Simulation summary

| compound | space group | functional | heat of formation [eV atom⁻¹] |
|---|---|---|---|
| Ag3Cu2NiIn2 | R3m | DFT (PBEsol) | 0.0 |
| YRh2GaGe | P4/nmm | MACE-MPA-0 (machine-learned potential) | -0.9 |
| rhombohedral Ru3AgCo3 | R3m, #160 | DFT (PBEsol) | 0.3 |
| TiZrN2 | P-6m2 | MACE-MPA-0 (machine-learned potential) | -1.7 |
| TaVSi2As2 | P4mm | DFT (PBEsol) | -0.5 |
| tetragonal Li2CuPS4 | I-42m, #121 | DFT (r2SCAN) | -0.8 |
| orthorhombic Be2ZnSSe2 | Cmc2_1, #36 | DFT (r2SCAN) | -1.0 |
| orthorhombic ZrV5 | Cmmm, #65 | MACE-MPA-0 (machine-learned potential) | 0.1 |